Computed values

LuYSc<sub>2</sub>O<sub>6</sub> (No. 155)
functional: r²SCAN
hole mass (harmonic mean over directions): 0.788 m_e